Calculated properties

## a free-standing (-111) film of 6 cation layers cut from monoclinic (P21/c) Hf0.5Zr0.5O2, Hf and Zr in alternate planes, with 2 H2O taken up on each face, doped with 2 La for Hf and 1 O vacancy per 44 Å² cell, dopants in the outermost cation layer at the face with the higher vacuum level before doping
LDA on r²SCAN+rVV10 geometries results
remark: not checked against measurements; includes a lasting rearrangement of the host
La dissolution energy from hexagonal-phase La2O3, with monoclinic HfO2 as by-product: -0.273 eV per La